## (102)-oriented anticotunnite lithium oxide surface
r²SCAN results
surface energy: 0.92 J/m^2

## (100)-oriented V<sub>7</sub>W<sub>2</sub>Mo<sub>2</sub> surface [C2/m]
r²SCAN results
surface energy: 3.15 J/m^2

## (11-20)-oriented MgAl<sub>10</sub>O<sub>16</sub> surface [R3m]
r²SCAN results
surface energy: 2.01 J/m^2

## (0001)-oriented SiAs<sub>4</sub>Te<sub>7</sub> surface [P-3m1]
r²SCAN+rVV10 results
surface energy: 0.18 J/m^2

## (110)-oriented Ag<sub>2</sub>HgSnSe<sub>2</sub>S<sub>2</sub> surface [Pc]
r²SCAN+rVV10 results
surface energy: 0.30 J/m^2

## spiroffite (Mn<sub>2</sub>Te<sub>3</sub>O<sub>8</sub>), (111) surface plane
r²SCAN+U results
surface energy: 0.40 J/m^2

## (101)-oriented Ba<sub>2</sub>CuOsO<sub>6</sub> surface [I4/mmm]
r²SCAN results
surface energy: 0.61 J/m^2

## (110)-oriented ordered HgSe<sub>0.25</sub>S<sub>0.75</sub> surface [Pmn2<sub>1</sub>]
r²SCAN+rVV10 results
remark: perhaps lowered by a distortion
surface energy: 0.29 J/m^2